At the r2SCAN+rVV10 shifted to the HSE06 gap level, AlGa3Sb4 (P-43m) shows an α at 589 nm (direct transitions only) of 7.4 per μm and an ideal PCE at 0.5 μm absorber thickness (direct transitions only) of 28.8 %.

At the r2SCAN shifted to the HSE06 gap level, RbC10 (Im-3) shows an α at 589 nm (direct transitions only) of 22 per μm and an ideal PCE at 0.5 μm absorber thickness (direct transitions only) of 20.6 %.

According to r2SCAN+rVV10 shifted to the HSE06 gap, Sr4P2Se (Fd-3m) has an α at 589 nm (direct transitions only) of 0.31 per μm and an ideal PCE at 0.5 μm absorber thickness (direct transitions only) of 9.5 %.

According to r2SCAN shifted to the HSE06 gap, AlLiGe (F-43m) has an α at 589 nm (direct transitions only) of 0.00 per μm and an ideal PCE at 0.5 μm absorber thickness (direct transitions only) of 1.3 %.

At the r2SCAN shifted to the HSE06 gap level, zinc disulfide (ZnS2) (Pa-3) shows an α at 589 nm (direct transitions only) of 0.00 per μm and an ideal PCE at 0.5 μm absorber thickness (direct transitions only) of 2.4 %.

According to r2SCAN shifted to the HSE06 gap + spin-orbit coupling, zincblende beryllium telluride has an α at 589 nm (direct transitions only) of 0.00 per μm and an ideal PCE at 0.5 μm absorber thickness (direct transitions only) of 0.0 %.

According to r2SCAN shifted to the HSE06 gap, Ti4InSe8 (F-43m) has an α at 589 nm (direct transitions only) of 4.0 per μm and an ideal PCE at 0.5 μm absorber thickness (direct transitions only) of 24.4 %.

According to r2SCAN shifted to the HSE06 gap, Sn12CaNa10 (I-43m) has an α at 589 nm (direct transitions only) of 37 per μm and an ideal PCE at 0.5 μm absorber thickness (direct transitions only) of 31.0 %.

At the r2SCAN+rVV10 shifted to the HSE06 gap level, IrAgRb2Cl6 (Fm-3m) shows an α at 589 nm (direct transitions only) of 0.00 per μm and an ideal PCE at 0.5 μm absorber thickness (direct transitions only) of 2.9 %.

According to r2SCAN shifted to the HSE06 gap, RhMnTiGe (F-43m) has an α at 589 nm (direct transitions only) of 11 per μm and an ideal PCE at 0.5 μm absorber thickness (direct transitions only) of 18.6 %.

At the r2SCAN+rVV10 shifted to the HSE06 gap level, spinel cadmium indium selenide shows an α at 589 nm (direct transitions only) of 5.3 per μm and an ideal PCE at 0.5 μm absorber thickness (direct transitions only) of 22.2 %.

According to r2SCAN+U shifted to the HSE06 gap, Fe4NiZnO8 (R3m) has an α at 589 nm (direct transitions only) of 0.00 per μm and an ideal PCE at 0.5 μm absorber thickness (direct transitions only) of 4.2 %.

According to r2SCAN shifted to the HSE06 gap + spin-orbit coupling, FrPaTe3 (Pm-3m) has an α at 589 nm (direct transitions only) of 22 per μm and an ideal PCE at 0.5 μm absorber thickness (direct transitions only) of 13.8 %.

At the r2SCAN+U shifted to the HSE06 gap level, Mn4MgCu3O12 (Im-3) shows an α at 589 nm (direct transitions only) of 0.00 per μm and an ideal PCE at 0.5 μm absorber thickness (direct transitions only) of 10.5 %.

At the r2SCAN shifted to the HSE06 gap level, CuAg3Se2 (I4132) shows an α at 589 nm (direct transitions only) of 24 per μm and an ideal PCE at 0.5 μm absorber thickness (direct transitions only) of 15.2 %.

According to r2SCAN+rVV10 shifted to the HSE06 gap, Bi4Au3Nd3 (I-43d) has an α at 589 nm (direct transitions only) of 69 per μm and an ideal PCE at 0.5 μm absorber thickness (direct transitions only) of 20.5 %.

According to r2SCAN shifted to the HSE06 gap, IrEuNaH6 (F-43m) has an α at 589 nm (direct transitions only) of 15 per μm and an ideal PCE at 0.5 μm absorber thickness (direct transitions only) of 25.0 %.

According to r2SCAN shifted to the HSE06 gap, K3MnH6 (Fm-3m) has an α at 589 nm (direct transitions only) of 0.00 per μm and an ideal PCE at 0.5 μm absorber thickness (direct transitions only) of 0.7 %.

At the r2SCAN shifted to the HSE06 gap level, In6PtSi2O9 (Fm-3m) shows an α at 589 nm (direct transitions only) of 0.00 per μm and an ideal PCE at 0.5 μm absorber thickness (direct transitions only) of 7.5 %.

At the r2SCAN shifted to the HSE06 gap level, K2CaPuO6 (Fm-3m) shows an α at 589 nm (direct transitions only) of 0.00 per μm and an ideal PCE at 0.5 μm absorber thickness (direct transitions only) of 2.0 %.

At the r2SCAN shifted to the HSE06 gap level, SnBaB12 (Fm-3m) shows an α at 589 nm (direct transitions only) of 0.026 per μm and an ideal PCE at 0.5 μm absorber thickness (direct transitions only) of 3.0 %.

At the r2SCAN shifted to the HSE06 gap level, RuKCs2F6 (Fm-3m) shows an α at 589 nm (direct transitions only) of 0.00 per μm and an ideal PCE at 0.5 μm absorber thickness (direct transitions only) of 0.0 %.

According to r2SCAN shifted to the HSE06 gap + spin-orbit coupling, AgSr2Sb (Fm-3m) has an α at 589 nm (direct transitions only) of 27 per μm and an ideal PCE at 0.5 μm absorber thickness (direct transitions only) of 3.8 %.

According to r2SCAN shifted to the HSE06 gap + spin-orbit coupling, cubic CsPbCl3 (Pm-3m) has an α at 589 nm (direct transitions only) of 2.7 per μm and an ideal PCE at 0.5 μm absorber thickness (direct transitions only) of 27.9 %.

At the r2SCAN shifted to the HSE06 gap level, Hf6CoCl15 (Im-3m) shows an α at 589 nm (direct transitions only) of 2.1 per μm and an ideal PCE at 0.5 μm absorber thickness (direct transitions only) of 20.0 %.

At the r2SCAN+rVV10 shifted to the HSE06 gap level, Cs2AgAmCl6 (Fm-3m) shows an α at 589 nm (direct transitions only) of 0.00 per μm and an ideal PCE at 0.5 μm absorber thickness (direct transitions only) of 9.8 %.

According to r2SCAN shifted to the HSE06 gap, Co2HgS4 (Fd-3m) has an α at 589 nm (direct transitions only) of 3.6 per μm and an ideal PCE at 0.5 μm absorber thickness (direct transitions only) of 14.3 %.

According to r2SCAN shifted to the HSE06 gap, niobium iron antimonide (NbFeSb) (F-43m) has an α at 589 nm (direct transitions only) of 0.00 per μm and an ideal PCE at 0.5 μm absorber thickness (direct transitions only) of 9.7 %.

At the r2SCAN shifted to the HSE06 gap level, ZnIrNbMg (F-43m) shows an α at 589 nm (direct transitions only) of 76 per μm and an ideal PCE at 0.5 μm absorber thickness (direct transitions only) of 21.7 %.

According to r2SCAN shifted to the HSE06 gap, GaRhVLi (F-43m) has an α at 589 nm (direct transitions only) of 110 per μm and an ideal PCE at 0.5 μm absorber thickness (direct transitions only) of 30.7 %.

At the r2SCAN shifted to the HSE06 gap + spin-orbit coupling level, CsRbKBi (F-43m) shows an α at 589 nm (direct transitions only) of 26 per μm and an ideal PCE at 0.5 μm absorber thickness (direct transitions only) of 19.2 %.

At the r2SCAN shifted to the HSE06 gap level, AlCo4CuSe8 (F-43m) shows an α at 589 nm (direct transitions only) of 20 per μm and an ideal PCE at 0.5 μm absorber thickness (direct transitions only) of 12.9 %.